First-principles data

[B3LYP-D4/C-PCM with 12 explicit outer waters] aqueous-phase [Zn(C4H13N3)(H2O)3]2+, octahedral, singlet, ligand bound by 3 amine N; ligand, in any protonation state: diethylenetriamine: Zn–N(ligand amine) distance (mean) = 2.147 Å, ⟨r(Zn–OH2)⟩ = 2.210 Å, number of H-bonds donated by the solute to the outer waters = 8, hydrogen-bond number NHB (donor: outer waters, acceptor: solute) = 2